crystal, case, theory, remark, "infrared intensity (per cell, summed over both in-plane directions) [km/mol]"
hydroxylated (101) face of α-cristobalite SiO₂ with 4.9 OH nm⁻² present as single silanols, "band of the symmetric Si-C stretch of CH3 bonded to Si (mixed with the symmetric Si-O stretch of O bonded to two Si; one mode per cell) at the reacting site before the step O-SiMe3* + SiH2Cl2 → O-SiH2Cl* + SiMe3Cl (earlier: SiMe3(NMe2) binds at O-H and loses NMe2 as HNMe2), cell area 1.6 nm²", DFT (PBEsol), "not checked against measurements; less sure, as it couples to atoms that were held; rough, from few k-points", 1.1